{"compound": "cubic InAs", "space_group": "F4̄3m", "system": "Ga incorporated on the In sublattice, neutral", "method": "HSE06 (partly with r²SCAN force constants) + T-matrix", "remark": "not checked against measurements", "resonant frequency of phonon–defect scattering [THz]": 2.5}
{"compound": "diamond-cubic Ge", "system": "substitutional P atom, charge +1", "method": "HSE06 (partly with r²SCAN force constants) + T-matrix", "remark": "not checked against measurements", "resonant frequency of phonon–defect scattering [THz]": 3.7}